First-principles data

1. TiBr₃ (titanium(III) bromide), free-standing 2D crystal: GGA-PBE largest atomic spin magnetic moment 0.876 μ_B